At the r2SCAN level, Pd2 Pt1 Ru1 (No. 99) shows an EFG Vzz (Pt) of -0.98 ×10²¹ V/m² and a Pt-site field-gradient asymmetry parameter of 0.00.
According to r2SCAN, Br2 Hg1 O2 Sr2 (No. 12) has an EFG Vzz (Hg) of -69.3 ×10²¹ V/m² and a Hg-site field-gradient asymmetry parameter of 0.13.